Calculated properties

Calculations on C16H15Cl2NO2S (P-1) with r²SCAN+rVV10 yield a volume of 10.3 Å³ per atom.